Calculated properties

B2 ScCu (Pm-3m, No. 221) by r2SCAN -> width of the hyperbolic range of photon energy 0.00 eV, chroma C* 14, lightness L* 68, redness a* 7, yellowness b* 13, least plasma energy over polarisations 5.55 eV
CaTl3 (Pm-3m, No. 221) by r2SCAN -> width of the hyperbolic range of photon energy 0.00 eV, chroma C* 3, lightness L* 94, redness a* 0.00, yellowness b* 3, least plasma energy over polarisations 7.33 eV